amorphous Al3O3N, reaction Al-N + HCl → Al-Cl + H-N of one molecule with one Al-N bond, at one 1.89 Å bond picked as typical, with the attacked Al bonded to 2 O and 2 N, and the leaving N to 4 Al at angles of 95°, 105° and 127° to the bond, in the product / r2SCAN+rVV10 (remark: a learned potential made the glass; other bonds change too; the molecule falls apart with no barrier) / d(Al–N) between the attacked and leaving atoms 2.74 angstrom / distance from the molecule-derived Cl to the attacked Al site 2.43 angstrom / Cl–H distance (Cl from the molecule, H the transferred atom) 2.50 angstrom / distance of the transferred hydrogen atom from the leaving nitrogen atom 1.02 angstrom